DFT results

crystal	symmetry	case	method	remark	result	experiment
YBi2O4Cl	P4/mmm, No. 123	+2.25% strain along [001], no Poisson relaxation	PBEsol	-	harmonic average of the effective mass of holes over crystal directions 0.894 m_e; strain energy per atom 2.465 meV/atom; uniaxial stress σ (positive in tension) 2.056 GPa	-
PdNi	R-3m, No. 166	-0.75% isotropic strain within the (0001) plane	revTPSS	-	average DOS within approximately ±0.2 eV of the Fermi level 1.320 states/eV per atom; mean Fermi velocity ⟨vF⟩ 3.157 10⁵ m/s; electron spin polarization in an energy window around EF -73.00 %; maximum site-projected spin moment 0.803 Bohr magnetons	-
ordered KAgSi0.5Ge0.5O3	C2, No. 5	-	PBE	doubtful: it includes the strain energy of another functional's geometry	enthalpy of formation -1.51 eV per atom	-
In2GaAlAs4	R3m	-0.75% uniaxial strain along [0001]	LDA	-	strain energy per atom 0.507 meV/atom; uniaxial stress σ (positive in tension) -0.837 GPa	-
BaSc2HfO6	R32, No. 155	-	r2SCAN	doubtful	harmonic average of the effective mass of holes over crystal directions 0.997 m_e	-
CuAu-I ordered GaInAs2	P-4m2	-	r2SCAN	-	calculated smallest valence-to-conduction band gap at the same k-point 0.290 eV	Ga0.5In0.5As (alloy, F-43m): band gap = 0.81 eV
Au3Se2	P-42_1m, No. 113	-	PBE	-	calculated energy gap 0.00 eV	-
IrCoGe2	P2_1, No. 4	-	PET-OMat-S (machine-learned potential)	-	cell volume per atom 14.1 Å3/atom	-
LiNbS3	P4mm, No. 99	-	PBEsol	-	cell volume per atom 24.1 Å3/atom	-
1T-CrS2	-	-	rVV10	-	lowest optical-branch frequency at the BZ center (negative for an imaginary mode) 176.8 cm⁻¹	-
TiO2	P3_121, No. 152	uniaxially strained by -1% along [0001]	WC	doubtful: the cells may differ in a second way, such as a distortion that only some of them made, so their differences needn't come from the stated change	calculated energy gap 3.56 eV	unstrained TiO2 (phase not stated): band gap = 3.2 eV (pure)
PbSnCl6	R3	-	PBE+D3	-	calculated smallest valence-to-conduction band gap at the same k-point 2.420 eV	-
NbW3	Ama2, No. 40	-	PBEsol	-	cell volume per atom 16.3 Å3/atom	-
ordered Ge1.5Si1.5N4	R3, No. 146	-1.2% isotropic strain within the (10-10) plane	PBE	doubtful	harmonic average of the effective mass of holes over crystal directions 1.443 m_e; strain energy per atom 4.437 meV/atom	-
Hf3Ge3N8	R3, No. 146	-	PBEsol	-	harmonic average of the effective mass of holes over crystal directions 1.379 m_e	-
K2ZnZrO4	F-43m, No. 216	-	PBE	-	cell volume per atom 22.3 Å3/atom	-
CuPt-ordered GaAlAs2	R3m	+0.75% uniaxial strain along [0001]	PET-OMat-S+D3(BJ) (machine-learned potential)	without LO-TO splitting	maximum zone-center phonon frequency (no LO-TO splitting) 359 cm⁻¹	-
Pb2TiSnO6	I4mm, No. 107	-	PBEsol	-	calculated energy gap 2.40 eV	-
Ba2ZrPbO6	Fm-3m, No. 225	-1.5% isotropic strain within the (111) plane	PBEsol	doubtful	harmonic average of the effective mass of holes over crystal directions 1.233 m_e	-
Ni3AgIn6	P3m1	-2.4% biaxial strain in the (11-20) plane	LAK	-	average DOS within approximately ±0.2 eV of the Fermi level 0.239 states/eV per atom	-
In2GaSe3	-	two-dimensional (2D) nanosheet, uniaxial Δa/a0 = -0.5%, with a the shortest lattice vector	PBEsol	-	unit cell dimension a 3.889 Å; unit-cell parameter b 20.39 Å; mean distance to the closest neighbouring atom 2.549 Å; thickness between the outermost atoms 5.527 Å; min. Ga–1NN distance 2.457 Å; longest Ga–neighbour distance in the first coordination sphere 2.489 Å	-
Hf6CO	P312, No. 149	-	MACE-MPA-0 (machine-learned potential)	without LO-TO splitting	maximum zone-center phonon frequency (no LO-TO splitting) 451 cm⁻¹	-
C15 HfV2	Fd-3m	-	PBE	without LO-TO splitting	maximum zone-center phonon frequency (no LO-TO splitting) 250 cm⁻¹	-
Sn2SbTaO6	Pmm2, No. 25	-	revTPSS	doubtful: it includes the strain energy of another functional's geometry	enthalpy of formation -1.64 eV per atom	-
ordered Sr0.5Ca0.5ZrO3	Imm2, No. 44	-	PBE	-	cell volume per atom 13.8 Å3/atom	-
HfMn6Sn6	P6/mmm, No. 191	uniaxially strained by -1.5% along [0001]	PBEsol	-	mean strain normal to the load axis 0.285 %	-
In3Sn	Pmmn, No. 59	-	PBE	-	calculated energy gap 0.00 eV	In3Sn (I4/mmm): band gap = 0 eV (a metal, no gap)
Pt2Al3	P-3m1, No. 164	-2.4% isotropic strain within the (0001) plane	MACE-MPA-0 (machine-learned potential)	-	cell volume per atom 15.8 Å3/atom	-
WReS4	P-6m2	-	PBE+D3(BJ)	-	cell volume per atom 17.2 Å3/atom	-
Ag2CuSn	Pm, No. 6	+2.4% (001) biaxial strain, out-of-plane dimension fixed	r2SCAN	doubtful	strain energy per atom 12.15 meV/atom	-
CaBiS2F	P4/nmm, No. 129	-	LDA	-	calculated smallest valence-to-conduction band gap at the same k-point 0.698 eV	-
PtS2	-	sheet, +2.4% biaxial strain in its plane	GFN1-xTB (tight binding)	-	strain energy per atom 10.16 meV/atom; avg. in-plane σ2D (tension > 0) 1.760 N/m	-